PET-OMat-S (machine-learned potential) run on MgAgInS3 [#8] finished: volume = 25 Å³ per atom
GGA-PBEsol run on Ru9Ir [#187], Au replacing Ru (AuRu) (site 3 of 5), 11.1% Au-doped (remark: doubtful: the average over energy may be far from the value at the Fermi level itself, and can even change the other way) finished: density of states within about 0.4 eV of the Fermi level = 0.833 states/eV per atom
MACE-MPA-0 (machine-learned potential) run on La2Cu3MnGe4 [#21], Sb replacing Ge (SbGe) (site 1 of 3), 1-in-12 replacement finished: substitution energy = 0.2 eV
r²SCAN run on CdNiF4, (010) film, about 10 Å thick ({110} on the underlying tetragonal axes) finished: ionization energy = 6.9 eV
HSE12s run on Na2LiRh3S6 [#148] finished: computed band gap = 2.4 eV
optB86b-vdW run on SrZrO3 (strontium zirconium trioxide) [#15], (001) surface, film 11.1 angstroms in thickness finished: electron affinity = 2.1 eV
vdW-DF-cx run on HfCrP(001) surface [#62], film 7.5 angstroms in thickness finished: magnetic moment = 0.0 μB per atom
LC-ωPBE run on MnNiCl6 [P-31m], neutral Cl interstitial, 24-atom cell finished: computed widest gap near the Fermi level = 6.869 eV, computed gap between filled and empty levels = 6.869 eV, net spin moment of the cell = 16 μB, largest spin moment on one atom = 3.735 μB